Calculated properties

| crystal | symmetry | functional | result |
|---|---|---|---|
| InPd14Nb | P4/mmm, No. 123 | r2SCAN | bare conduction-electron plasma energy Ep 3.88 eV; minimum unscreened plasma energy over polarizations 3.52 eV; plasmonic quality factor −ε1/ε2 at 633 nm 0.55; opaque-surface solar absorptance α_sol 31 %; daylight transmission at 10 nm thickness 17 %; width of the energy range where the principal components of Re ε differ in sign 0.00 eV |
| Pd7Mg3P2 | Cmmm, No. 65 | r2SCAN | bare conduction-electron plasma energy Ep 3.86 eV; minimum unscreened plasma energy over polarizations 3.67 eV; plasmonic quality factor −ε1/ε2 at 633 nm 0.48; opaque-surface solar absorptance α_sol 35 %; daylight transmission at 10 nm thickness 26 %; width of the energy range where the principal components of Re ε differ in sign 0.00 eV |
| Zn5AuCa2 | Cmcm, No. 63 | r2SCAN | bare conduction-electron plasma energy Ep 4.41 eV; minimum unscreened plasma energy over polarizations 3.57 eV; lowest plasmon excitation energy 11.04 eV; plasmonic quality factor −ε1/ε2 at 633 nm 1.0; opaque-surface solar absorptance α_sol 25 %; daylight transmission at 10 nm thickness 28 % |
| CuTi3C | Cmcm, No. 63 | r2SCAN | bare conduction-electron plasma energy Ep 2.70 eV; minimum unscreened plasma energy over polarizations 2.19 eV; lowest plasmon excitation energy 15.21 eV; plasmonic quality factor −ε1/ε2 at 633 nm 0.11; opaque-surface solar absorptance α_sol 46 %; daylight transmission at 10 nm thickness 34 % |
| NiCu2Zn5 | I4/mmm | r2SCAN | bare conduction-electron plasma energy Ep 8.01 eV; minimum unscreened plasma energy over polarizations 7.61 eV; lowest plasmon excitation energy 13.02 eV; plasmonic quality factor −ε1/ε2 at 633 nm 0.22; opaque-surface solar absorptance α_sol 26 %; daylight transmission at 10 nm thickness 24 % |
| Pd6Ca2P | C2/m, No. 12 | r2SCAN | bare conduction-electron plasma energy Ep 4.01 eV; minimum unscreened plasma energy over polarizations 3.19 eV; plasmonic quality factor −ε1/ε2 at 633 nm 0.13; opaque-surface solar absorptance α_sol 43 %; daylight transmission at 10 nm thickness 32 %; width of the energy range where the principal components of Re ε differ in sign 0.00 eV |
| Au3Cu8Hf | R3m, No. 160 | r2SCAN | bare conduction-electron plasma energy Ep 3.03 eV; minimum unscreened plasma energy over polarizations 2.85 eV; plasmonic quality factor −ε1/ε2 at 633 nm 0.25; opaque-surface solar absorptance α_sol 33 %; daylight transmission at 10 nm thickness 22 %; width of the energy range where the principal components of Re ε differ in sign 0.00 eV |
| La3IrAu | Cmcm | r2SCAN | bare conduction-electron plasma energy Ep 2.79 eV; minimum unscreened plasma energy over polarizations 2.49 eV; lowest plasmon excitation energy 11.13 eV; plasmonic quality factor −ε1/ε2 at 633 nm 0.63; opaque-surface solar absorptance α_sol 41 %; daylight transmission at 10 nm thickness 43 % |
| InTlAc2 | Fm-3m, No. 225 | r2SCAN | bare conduction-electron plasma energy Ep 4.06 eV; lowest plasmon excitation energy 10.45 eV; plasmonic quality factor −ε1/ε2 at 633 nm 0.61; opaque-surface solar absorptance α_sol 35 %; daylight transmission at 10 nm thickness 24 %; absorptive part ε2 of the interband dielectric function averaged from 800 to 2500 nm 41 |
| TlZnEr | P63/mmc, No. 194 | r2SCAN | bare conduction-electron plasma energy Ep 3.93 eV; minimum unscreened plasma energy over polarizations 2.80 eV; lowest plasmon excitation energy 11.97 eV; plasmonic quality factor −ε1/ε2 at 633 nm 0.22; opaque-surface solar absorptance α_sol 42 %; daylight transmission at 10 nm thickness 29 % |
| Ir6CaSi4 | P-6m2, No. 187 | r2SCAN | bare conduction-electron plasma energy Ep 3.43 eV; minimum unscreened plasma energy over polarizations 3.36 eV; lowest plasmon excitation energy 22.00 eV; opaque-surface solar absorptance α_sol 48 %; daylight transmission at 10 nm thickness 24 %; width of the energy range where the principal components of Re ε differ in sign 0.00 eV |
| Ni8Si2As | Immm, No. 71 | r2SCAN | bare conduction-electron plasma energy Ep 3.42 eV; minimum unscreened plasma energy over polarizations 2.71 eV; lowest plasmon excitation energy 19.51 eV; plasmonic quality factor −ε1/ε2 at 633 nm 0.50; opaque-surface solar absorptance α_sol 38 %; daylight transmission at 10 nm thickness 30 % |
| FeHf | Pm-3m, No. 221 | r2SCAN | bare conduction-electron plasma energy Ep 3.59 eV; lowest plasmon excitation energy 18.93 eV; opaque-surface solar absorptance α_sol 47 %; daylight transmission at 10 nm thickness 24 %; absorptive part ε2 of the interband dielectric function averaged from 800 to 2500 nm 29 |
| Pt4NiMg5 | P4/mmm, No. 123 | r2SCAN | bare conduction-electron plasma energy Ep 6.54 eV; minimum unscreened plasma energy over polarizations 6.30 eV; lowest plasmon excitation energy 15.16 eV; plasmonic quality factor −ε1/ε2 at 633 nm 0.64; opaque-surface solar absorptance α_sol 31 %; daylight transmission at 10 nm thickness 27 % |
| Ga2Pd2La | P4/nmm, No. 129 | r2SCAN | bare conduction-electron plasma energy Ep 4.45 eV; minimum unscreened plasma energy over polarizations 2.93 eV; lowest plasmon excitation energy 12.50 eV; plasmonic quality factor −ε1/ε2 at 633 nm 0.68; opaque-surface solar absorptance α_sol 34 %; daylight transmission at 10 nm thickness 38 % |
| La5Ir3Ga2 | I213 | r2SCAN | bare conduction-electron plasma energy Ep 1.82 eV; lowest plasmon excitation energy 12.25 eV; opaque-surface solar absorptance α_sol 48 %; daylight transmission at 10 nm thickness 25 %; absorptive part ε2 of the interband dielectric function averaged from 800 to 2500 nm 30 |